Relaxed structures from a DFT study of these cases:
- atomic S on the Si-terminated hexagonal MoSi2(10-11) surface; 1.4 S atoms/nm²
- subsurface interstitial S under the Si-terminated hexagonal MoSi2(10-11) surface; 1.4 S atoms/nm²
- inward diffusion of S at the Si-terminated hexagonal MoSi2(10-11) surface; 1.4 S atoms/nm²
- outward diffusion of S at the Si-terminated hexagonal MoSi2(10-11) surface; 1.4 S atoms/nm²
- the transition state for diffusion of S into the Si-terminated hexagonal MoSi2(10-11) surface; 1.4 S atoms/nm²

They can include metastable forms, forms that only their symmetry keeps from distorting, and reference structures, such as a clean host or a free molecule. Many lattices were held, and may come from another functional. Learned potentials proposed many of the starting structures, and made any amorphous part.

A slab (18 Mo, 1 S and 40 Si atoms), relaxed in rev-vdW-DF2 with the first 18 atoms held:
59
Lattice="8.0505 0 0 -2.6412 8.8361 0 0 0 23.8" pbc="T T F"
Si 4.406 2.539 5.5
Si 6.859 3.272 5.518
Si 3.085 6.957 5.5
Si 5.538 7.69 5.518
Si 1.932 0.578 6.096
Si 0.611 4.996 6.096
Mo 4.406 0.114 6.648
Si 6.879 0.835 6.639
Mo 3.085 4.532 6.648
Si 5.559 5.253 6.639
Mo 0.622 2.592 7.217
Mo -0.699 7.01 7.217
Si 3.085 2.107 7.795
Mo 5.548 2.862 7.786
Si 1.764 6.525 7.795
Mo 4.228 7.28 7.786
Si 0.632 0.189 8.338
Si -0.689 4.607 8.338
Si 5.503 0.475 8.88
Si 1.748 4.169 8.876
Si 4.178 4.904 8.894
Si 0.428 8.591 8.87
Si 7.306 2.18 9.497
Si 5.988 6.597 9.507
Si 4.211 2.43 10.046
Mo 1.729 1.722 10.076
Mo 0.424 6.138 10.081
Si 2.889 6.856 10.051
Mo 5.971 4.207 10.591
Mo 4.651 8.632 10.633
Mo 4.19 0.035 11.175
Si 0.387 3.707 11.204
Mo 2.856 4.489 11.233
Si -0.916 8.124 11.201
Si 5.946 1.78 11.744
Si 4.662 6.201 11.778
Si 0.314 1.368 12.33
Si -0.939 5.766 12.293
Si 2.778 2.088 12.389
Si 1.605 6.43 12.46
Si 4.539 3.839 13.017
Si 3.34 8.226 12.964
Mo 6.991 3.36 13.367
Mo -2.229 7.746 13.399
Si 1.434 4.095 13.513
Si 0.22 8.448 13.456
Mo 4.628 1.399 14.032
Mo 1.348 1.722 14.541
Si 5.706 5.477 14.638
Mo 0.132 6.025 14.556
Si 7.03 0.742 14.858
Si 3.19 3.154 15.39
Si 1.432 8.31 15.597
Si 5.65 3.154 15.739
Si 0.009 3.636 15.684
Si -1.003 8.294 15.769
Si 4.879 7.469 15.993
S 2.103 6.236 16.054
Mo 4.148 5.108 16.455
